Mn_{i} in ordered Ga0.5Al0.5Sb (P-4m2, #115) (an ordered alloy) was studied in hybrid DFT (HSE06), where its nearest-neighbour Mn–Ga distance, charge state +2 equals 2.78 angstrom and its nearest-neighbour Mn–Ga distance, charge state +1 equals 2.60 angstrom.